rVV10 run on MoSeTe (P6_3mc, hexagonal) (remark: without LO-TO splitting) finished: highest phonon wavenumber at q = 0 (without LO–TO splitting) = 302 cm-1